| Formula | Space group | Case | Theory | Lattice constant a [Å] | Lattice constant b [Å] | Lattice constant c [Å] | Density [g/cm³] | Mean distance to the nearest neighbour [Å] | Shortest distance from S to its first shell of neighbours [Å] |
|---|---|---|---|---|---|---|---|---|---|
| AlGaIn2S5O | Cm, No. 8 | -2.4% strain applied along the [010] axis | r²SCAN | 15.63 | 3.498 | 7.186 | 4.385 | 2.264 | 2.241 |